PdCd3 (space group Pm-3m), (111) surface, 9.6 Å film by GGA-PBE (remark: doubtful: it includes the strain energy of another functional's geometry) → surface energy 0.50 J/m2